DFT results

Crystal & Case & Method & Remark & Gibbs energy barrier at 25 °C (largest rise from the reactants or any minimum reached first) [kJ/mol] \\
\hline
aqueous cleavage of the Ge-H bond of GeH(GeH3)2-H (a cluster model of germanium) by water (helped by ethylenediamine) & 3 further explicit waters, etchant at 1 mol/L, an alternative to the lowest path found, direct path with no adduct & ωB97M-V/C-PCM//B3LYP-D4 & this method missed its lab check; ωB97M-V's barriers for Ge and SiGe are far above those from measured etch rates & 164.6 \\